## Ga2IrLi (Fm-3m), Sn_Ga defect, 1-in-16 replacement
LDA results
remark: doubtful: it includes the strain energy of another functional's geometry
substitutional energy: 0.6 eV

## Ti3CN2 (P21/m), Cl substituting for C, 1 in 4
GGA-PBEsol results
substitutional energy: 1.8 eV

## lead dioxide (PbO2) (Pnma), Al_Pb defect, 1-in-8 replacement
PET-OMAD-S (machine-learned potential) results
substitutional energy: -3.1 eV

## CGaMnMo (P63mc), N_C defect, 1-in-8 replacement
r²SCAN results
substitutional energy: -0.4 eV

## C4MoSiTi2 (P3m1), Pb_Si defect (site 1 of 2), 1-in-6 replacement
r²SCAN+rVV10 results
remark: doubtful: it includes the strain energy of another functional's geometry
substitutional energy: 2.2 eV

## IrNb (Pmma), Ti_Nb defect (site 2 of 2), 1-in-12 replacement
HSE06 results
remark: doubtful: the cells may differ in a second way, such as a distortion that only some of them made, so their differences needn't come from the stated change
substitutional energy: -1.4 eV

## TaW3S2Se6 (Pm), I substituting for Se (site 5 of 6), 1 in 12
rVV10 results
substitutional energy: 1.2 eV

## InGaN2 (R3m), Se substituting for N (next to 1 Ga and 3 In), 1 in 14
WC results
remark: doubtful: it includes the strain energy of another functional's geometry
substitutional energy: 2.0 eV